Within r2SCAN, nitrogen trapped by the niobium vacancy in NbC (Fm3̄m) (N with 5 Nb in its coordination shell, host C pushed out of the lattice sites) is found to have a d_min(N-Nb) of 2.19 Å, a distance from N to the nearest ideal C lattice site (vacant) of 0.13 Å and a N displacement from the center of the nearest Nb vacancy of 2.4 Å.